- (101) surface of α-cristobalite SiO₂ with 4.9 Q³ silanols/nm², band of the bend of OH bonded to Ge (one mode per cell) at the reacting site before the step Ge-O-H* + Hf(NMe2)4 → Ge-O-Hf(NMe2)3* + HNMe2 (earlier: GeCl4 binds at O-H and loses Cl as HCl, then H2O replaces the grafted group's Cl with OH, releasing HCl (three times)), in-plane cell area of 1.6 nm²: DFT-PBEsol (remark: not checked against measurements; rough, from few k-points) sum of the two in-plane components of the infrared intensity per cell 88 km/mol
- Si(001)-(2×1) with its outermost layer of Ge, otherwise bare, band of the antisymmetric Si-H stretch of SiH2 bonded to two Ge (one mode per cell) at the reacting site before the step SiH2* → SiH* + H* (bridging neighbouring atoms of two dimers in one row (Ge and Ge)), in-plane cell area of 2.4 nm²: DFT-PBEsol (remark: not checked against measurements) per-cell infrared absorption intensity for light polarized normal to the surface 40 km/mol
- pristine Ru(0001), band of the bend of SiH bonded to three Ru (the higher in wavenumber of 2 such; one mode per cell) at the reacting site after the step SiH3(NiPr2) → SiH3* + NiPr2*, in-plane cell area of 1.0 nm²: DFT-PBEsol (remark: not checked against measurements; the product may have lower forms) per-cell infrared absorption intensity for light polarized normal to the surface 0.0 km/mol
- amorphous Si₃N₄ slab bearing 4.3 NH₂ and 4.3 NH per square nanometer of surface, band of the antisymmetric C-H stretch of CH3 bonded to N (the 2nd highest in wavenumber of 3 such; 4 modes per cell) at the reacting site after the step N-H* + Hf(NMe2)4 → N-Hf(NMe2)3* + HNMe2, in-plane cell area of 1.2 nm²: DFT-PBEsol (remark: not checked against measurements; one small patch, and a learned potential made the glass; the product may have lower forms) per-cell infrared absorption intensity for light polarized normal to the surface 11 km/mol